| formula | system | method | maximum displacement of the host atoms [Å] | E$_{strain}$(host) [eV] |
|---|---|---|---|---|
| saddle point for F migration into the Al/Rh-terminated (110) surface of RhAl | 1.3 F atoms/nm², between its most stable site on the surface and that 2.15 to 4.3 Å deep | rev-vdW-DF2 | 0.72 | 2.58 |